{"formula": "InN", "case": "film with its surfaces parallel to the (10-10) planes, roughly 12 Å in thickness, outermost In sites occupied by Ga", "xc": "PBE0@PBE", "E_vac − E_CBM [eV]": 4.99}
{"formula": "RuMo", "sg": "P-6m2", "case": "neutral Mo vacancy (V_Mo), supercell of 36 atoms, under ruthenium-rich conditions", "xc": "PET-OMAD-S (machine-learned potential)", "energy of formation [eV]": 2.68}